First-principles data

We ran r²SCAN on W at the Σ5 (001) twist grain boundary in fcc Ir (one solute atom per 0.74 nm²) (remark: only its sign was checked against measurements) and found that its Rice-Wang change in cleavage work per impurity atom (negative when embrittling), impurity at its minimum-energy site on either cleaved surface is -0.16 eV and its change in work of separation per unit area (solute at its most stable site on either fracture surface) is -0.03 J m⁻².

We ran LC-ωPBE-D3(BJ)/SMD//B3LYP-D4 with no outer waters on the aqueous conversion of [Ce(H2PO4)2(H2O)6]⁺ (square antiprismatic, doublet, ligand bound by 2 phosphoryl O, protonated at phosphoryl O ×4) to [Ce(H2PO4)2(H2O)5]⁺ (capped trigonal prismatic, doublet, ligand bound by 2 phosphoryl O, protonated at phosphoryl O ×4) (balanced by liquid water; ligand, in any protonation state: phosphate) (remark: not checked against measurements) and found that its standard Gibbs free energy change at 25 °C is 6.0 kJ/mol.

We ran PBE0-D3(BJ) on r2SCAN+rVV10 geometries on the reaction Ge-Se + HCl → Ge-Cl + H-Se of one molecule with one Ge-Se bond in non-crystalline GeSe2 (at one 2.4 Å bond picked for a low product, with the attacked Ge bonded to 4 Se, and the leaving Se to 2 Ge at an angle of 79° to the bond) (remark: a learned potential made the glass; the highest of 3 saddles) and found that its theoretical Eg(Γ) at the transition state is 2.28 eV.

We ran r2SCAN on r2SCAN+rVV10 geometries on HfS2 (P-3m1) with N on 5.56% of the S sites (1.7×10²¹ cm⁻³) (bulk layered crystal, periodic array of neutral dopants, at the undoped r2SCAN+rVV10 lattice, no spin-orbit coupling) (remark: not checked against measurements) and found that its free-hole count per dopant is 1.

We ran r²SCAN on an O atom (bonded to 1 In, 1 Ga and 1 Zn; 3.31 Å from the defect) at interstitial H (charge -1; as a hydroxyl; nearest metals Ga at 2.3 Å, Ga at 2.4 Å, In at 2.5 Å, Ga at 2.6 Å and In at 2.9 Å) in amorphous oxide with a metal composition of In:Ga:Zn = 1:2:1 (remark: not checked against measurements; a learned potential made the glass; metals trap two of the electrons, and in HSE06 such forms are almost never as stable as charge +1; includes a lasting rearrangement of the glass; without the cell's charged background, about 0.2 eV higher per unit of positive charge; with the core hole its sign may differ) and found that its O 1s XPS binding energy shift (initial-state approximation) referenced to the mean of all O sites in the defect-free film is -0.72 eV and its ΔEB(O 1s, initial state) with respect to the same site in the defect-free cell is -0.36 eV.

We ran r²SCAN on 3:1:2 amorphous In-Mg-Zn oxide (In:Mg:Zn atomic ratio) (remark: a learned potential made the glass; not checked against measurements) and found that its share of Mg atoms that are 4-coordinate is 42 %, its share of Mg atoms that are 5-coordinate is 46 % and its share of Mg atoms that are 6-coordinate is 12 %.

We ran HSE on the (Li_i + N_O) complex in m-hafnium dioxide (charge +1, spin 1/2, on the O site with 3 Hf at a mean 2.08 Å, about C1 symmetry, nucleus: N with 1 Li at 2.11 Å and 3 Hf at 2.14 to 2.22 Å, part of the defect and with the most spin) (remark: this charge is never the stable one) and found that its smallest-magnitude principal value of the ¹⁴N hyperfine tensor is -17.7 MHz, its principal component of A(¹⁴N) with the second-largest magnitude is -18.2 MHz, its A(¹⁴N) principal value (largest in magnitude) is 92.3 MHz and its core-polarization correction to the ¹⁴N Fermi-contact hyperfine coupling is -36.6 MHz.

We ran PBEsol on HSE06 geometries on the (V_O + Y_Al) complex in sapphire (aluminium oxide) (charge -1, spin 1/2, about C1 symmetry, nucleus: Al with 5 O at 1.87 to 2.05 Å, 3.03 Å from the atom with the most spin) and found that its ²⁷Al CQ is -4.79 MHz and its net unpaired spin inside the atomic Voronoi polyhedron is 0.001 electrons.

We ran r2SCAN+rVV10 on perovskite CaTiO3 with 2 Na substituting for Ca and 1 O vacancy per 8 formula units (lowest arrangement found, stress-free, space group P1) (remark: not checked against measurements) and found that its Ca effective coordination number is 7.6, its Δr_max(Ca) from the ideal site is 0.45 Å, its average Ti–ligand bond length is 1.927 Å, its d_min of Ti bonds is 1.816 Å, its Ti effective coordination number is 5.5 and its Δr_max(Ti) from the ideal site is 0.24 Å.

When F on O's site next to Ti on Ga's site in beta-Ga2O3 (C2/m) (charge +1, spin 1/2, on the O site with 3 Ga at a mean 1.91 Å and the Ga site with 6 O at a mean 2.00 Å, about C1 symmetry) is calculated with PBEsol on HSE06 geometries, the net spin magnetization summed over all F sites is 0.02 electrons, the net spin magnetization summed over all Ga sites is 0.08 electrons, the net spin magnetization summed over all O sites is 0.12 electrons and the net spin magnetization summed over all Ti sites is 0.77 electrons.

When the Cr_B defect in c-boron arsenide (net spin 3 μB at charge 0 and 4 μB at charge -1) is calculated with HSE (remark: the carrier changes its orbital on the way; from an extrapolated curve; such barriers missed their lab check, and real ones can be far lower), the classical electron-capture energy barrier from the crossing of the configuration-coordinate curves, initial charge 0 is 0.50 eV and the classical activation energy for hole capture at charge -1, from the CC diagram is 1.72 eV.

We ran GGA-PBEsol on perovskite-type BaTiO3 containing 1 K on Ba sites and 1 Ta on Ti sites per 8 formula units (one quasi-random cell, stress-free, space group Cm, pseudocubic axes a ≤ b ≤ c) (remark: the same calculation in PBEsol on the r2SCAN+rVV10 structure missed its lab check) and found that its clamped-ion permittivity ε∞,a is 5.84, its optical dielectric constant along the b axis is 5.84 and its high-frequency dielectric constant along c is 5.84.